Computed values

| compound | symmetry | method | remark | result | experimental value |
|---|---|---|---|---|---|
| AuCs₂H₂ | R-3m | r2SCAN+rVV10 | the magnetic order is undecided | maximum local moment m_max 0.02 μB; saturation magnetic polarisation Js 0.04 T; unsigned degree of spin polarisation at EF 36 % | - |
| Ni₉Fe₃Mg₂P₇ | P2₁/m | r2SCAN | - | maximum local moment m_max 2.60 μB; saturation magnetic polarisation Js 0.00 T; unsigned degree of spin polarisation at EF 0.00 %; lowest energy among non-FM spin configurations, referenced to FM -52 meV per magnetic atom | - |
| W₅PuLa₁₂O₃₆ | P-1 | r2SCAN | - | maximum local moment m_max 1.97 μB; saturation magnetic polarisation Js 0.03 T | - |
| CoZnS₂ | I-42d | r2SCAN | - | maximum local moment m_max 2.26 μB; saturation magnetic polarisation Js 0.00 T; lowest energy among non-FM spin configurations, referenced to FM -113 meV per magnetic atom | - |
| TaSeS | Pnma | r2SCAN+rVV10 | - | maximum local moment m_max 0.33 μB; saturation magnetic polarisation Js 0.00 T; lowest energy among non-FM spin configurations, referenced to FM -26 meV per magnetic atom | - |
| Zr₁₄N₁₉ | C2/m | r2SCAN | the magnetic order is undecided | maximum local moment m_max 0.15 μB; saturation magnetic polarisation Js 0.01 T; unsigned degree of spin polarisation at EF 37 %; lowest energy among non-FM spin configurations, referenced to FM 0.0 meV per magnetic atom | - |
| NiPd | Fd-3m | r2SCAN | - | maximum local moment m_max 0.92 μB; saturation magnetic polarisation Js 0.46 T; unsigned degree of spin polarisation at EF 71 %; lowest energy among non-FM spin configurations, referenced to FM 69 meV per magnetic atom | - |
| FeMg₅SiO₈ | Immm | HSE06 | - | maximum local moment m_max 3.46 μB; saturation magnetic polarisation Js 0.00 T; lowest energy among non-FM spin configurations, referenced to FM -4 meV per magnetic atom | - |
| CoMn2O6 | P-31m | r2SCAN+U+rVV10 | - | maximum local moment m_max 2.68 μB; saturation magnetic polarisation Js 0.88 T; lowest energy among non-FM spin configurations, referenced to FM 1 meV per magnetic atom | - |
| CuAl3O6 | R3 | r2SCAN+U | - | maximum local moment m_max 1.00 μB; saturation magnetic polarisation Js 0.27 T; lowest energy among non-FM spin configurations, referenced to FM 4 meV per magnetic atom | - |
| Hf2N3H2 | P63/mmc | r2SCAN+D4 | the magnetic order is undecided | maximum local moment m_max 0.09 μB; saturation magnetic polarisation Js 0.09 T; unsigned degree of spin polarisation at EF 1 % | - |
| BeCo₂Fe | Fm-3m | r2SCAN | - | maximum local moment m_max 2.74 μB; saturation magnetic polarisation Js 1.48 T; unsigned degree of spin polarisation at EF 44 %; lowest energy among non-FM spin configurations, referenced to FM 120 meV per magnetic atom | - |
| AlTi2VO6 | R3 | r2SCAN | the magnetic order is undecided | maximum local moment m_max 1.91 μB | - |
| Al₂Os₂FeTi | P-3m1 | r2SCAN | - | maximum local moment m_max 2.22 μB; saturation magnetic polarisation Js 0.00 T; unsigned degree of spin polarisation at EF 0.00 %; lowest energy among non-FM spin configurations, referenced to FM -5 meV per magnetic atom | - |
| Bi3Sb2Br2 | R-3m | r2SCAN+D4 | the magnetic order is undecided | maximum local moment m_max 0.08 μB; saturation magnetic polarisation Js 0.02 T; unsigned degree of spin polarisation at EF 23 %; lowest energy among non-FM spin configurations, referenced to FM 1 meV per magnetic atom | - |
| TcHg₆Ag₁₄Si₇O₂₈ | C2 | r2SCAN | the magnetic order is undecided | maximum local moment m_max 2.09 μB; saturation magnetic polarisation Js 0.06 T; unsigned degree of spin polarisation at EF 5 %; lowest energy among non-FM spin configurations, referenced to FM -1 meV per magnetic atom | - |
| GdCa₇OF₁₅ | P-6m2 | r2SCAN | the magnetic order is undecided | maximum local moment m_max 6.67 μB | - |
| Ca₆Zr₇TcB₁₄O₄₂ | R-3 | r2SCAN | the magnetic order is undecided | maximum local moment m_max 1.26 μB; saturation magnetic polarisation Js 0.04 T; lowest energy among non-FM spin configurations, referenced to FM 0.0 meV per magnetic atom | - |
| TcMo₄As₄ | I4/m | r2SCAN+rVV10 | - | maximum local moment m_max 0.74 μB; saturation magnetic polarisation Js 0.00 T; unsigned degree of spin polarisation at EF 0.00 %; lowest energy among non-FM spin configurations, referenced to FM -35 meV per magnetic atom | - |
| Cu3O2(BO3) | P21/c | r2SCAN+U+rVV10 | - | maximum local moment m_max 0.67 μB; saturation magnetic polarisation Js 0.00 T; lowest energy among non-FM spin configurations, referenced to FM -9 meV per magnetic atom | - |
| Fe3C | P6322 | r2SCAN | - | maximum local moment m_max 2.32 μB; saturation magnetic polarisation Js 2.00 T; unsigned degree of spin polarisation at EF 45 %; lowest energy among non-FM spin configurations, referenced to FM 25 meV per magnetic atom | Fe3C (Pnma): saturation magnetisation = 1.5 T |
| Ta2V4O13 | C2/m | r2SCAN | - | maximum local moment m_max 0.77 μB; saturation magnetic polarisation Js 0.20 T; lowest energy among non-FM spin configurations, referenced to FM 2 meV per magnetic atom | - |
| Mn₇Ge₃O₂₀ | Cm | r2SCAN | the magnetic order is undecided | maximum local moment m_max 2.54 μB; saturation magnetic polarisation Js 0.10 T; lowest energy among non-FM spin configurations, referenced to FM -18 meV per magnetic atom | - |
| Sc₁₆Ge₁₁Te | P-4 | r2SCAN | the magnetic order is undecided | maximum local moment m_max 0.13 μB; saturation magnetic polarisation Js 0.04 T; unsigned degree of spin polarisation at EF 65 %; lowest energy among non-FM spin configurations, referenced to FM 3 meV per magnetic atom | - |